According to B3LYP-D4/C-PCM, the second transition state in the aqueous oxidation of the Ge-Ge bond of GeH2(OH)-GeH3 (a cluster model of germanium) by peracetic acid (3 further explicit waters, etchant at 1 mol/L, multistep oxidation; at this point: Ge-O forms, Ge-Ge breaks, O-O breaks and 4 H transfers) has an internuclear distance of the scissile Ge–Ge bond to the leaving group of 2.579 angstrom and an imaginary frequency magnitude of 497 cm⁻¹.
At the B3LYP-D4/C-PCM level, the third transition state in the aqueous cleavage of the Ge-Ge bond of GeH2F-GeH3 (a cluster model of germanium) by HF2⁻ (3 further explicit waters, etchant at 1 mol/L, associative path; at this point: H transfer) shows an internuclear distance of the scissile Ge–Ge bond to the leaving group of 4.554 angstrom and an imaginary frequency magnitude of 730 cm⁻¹.
According to B3LYP-D4/C-PCM, the second intermediate in the aqueous cleavage of the Ge-Ge bond of GeH(GeH3)(OH)-GeH3 (a cluster model of germanium) by OH⁻ (3 further explicit waters, etchant at 1 mol/L, associative path; at this point: with the bond broken and a new group on the center) has an internuclear distance of the scissile Ge–Ge bond to the leaving group of 4.226 angstrom.
According to B3LYP-D4/C-PCM, the third intermediate in the aqueous oxidation of the Ge-Ge bond of GeF3-GeH3 (a cluster model of germanium) by H2O2 (3 further explicit waters, etchant at 1 mol/L, multistep oxidation; at this point: with the bond broken and nothing in its place) has an internuclear distance of the scissile Ge–Ge bond to the leaving group of 6.308 angstrom.